monoclinic Mg2CdZnO4 (C2/m) | MACE-MPA-0 (machine-learned potential) | formation energy -2.0 eV per atom
beta-MoB2 (R-3m), neutral N interstitial, 24-atom cell | PBE | density of states within about 0.4 eV of the Fermi level 0.224 states/eV per atom
HfZrSe4 (I-4m2), neutral Hf-on-Zr antisite, 30-atom cell, from the pure elements | PBEsol | formation energy 0.1 eV
trigonal NiAgIn(11-20) slab (P3m1), 6.6 Å film | r²SCAN | work function 4.5 eV
TiSnSe4 (P-3m1), neutral Sn-on-Ti antisite, 24-atom cell | PBE+D3(BJ) | density of states within about 0.4 eV of the Fermi level 0.271 states/eV per atom
trigonal BeBr2 (P3121), neutral interstitial bromine (Br_i), 27-atom cell, Be-rich | MACE-MPA-0 (machine-learned potential) | formation energy 2.7 eV
tetragonal ScAlN2 (P-4m2), neutral scandium vacancy (VSc), 32-atom cell | PBE | net spin moment of the cell 3 μB | largest spin moment on one atom 0.219 μB
rhombohedral TaCu(11-20) slab (R-3m), 9.7 Å film | PBEsol | surface energy 2.2 J/m²
rhombohedral Mg3ZnO4 (R-3m) | PBE | lattice constant a 3.025 Å | lattice constant c 29.57 Å | density 4.301 g/cm³ | mean distance to the nearest neighbour 2.129 Å | shortest distance between two atoms 2.117 Å
rhombohedral InP3 (R-3m), neutral indium vacancy (VIn), 32-atom cell, In-rich | PBE+D3(BJ) (remark: doubtful: it includes the strain energy of another functional's geometry) | formation energy 3.1 eV
MoSi4C5 (P3m1), B substituting for Si (site 4 of 4), 1 in 16 | WC | density of states within about 0.4 eV of the Fermi level 0.198 states/eV per atom
hexagonal HfNbC2(11-20) slab (P-6m2), 6.4 Å film | r²SCAN | surface energy 3.5 J/m²
NiClI (R3m), sheet, 2 layers | PBE+D3(BJ) | largest spin moment on one atom 1.349 μB
α-Ti (P63/mmc) | PBEsol | density of states within about 0.2 eV of the Fermi level 1.067 states/eV per atom | mean Fermi velocity 2.747 10⁵ m/s
hexagonal BaAu2(11-20) slab (P6/mmm), 4.8 Å film | r²SCAN | calculated band gap 0.0 eV
tetragonal KLaTi2O6(100) slab (I-42m), 8.2 Å film | PBE | calculated smallest direct gap 2.329 eV